[AsCl$_{4}$]- (solvent: water), distorted seesaw, singlet
functional: ωB97M-V/SMD//B3LYP-D4 with no outer waters
lowest Wiberg bond order from As to Cl: 0.49
highest Wiberg bond order from As to Cl: 0.87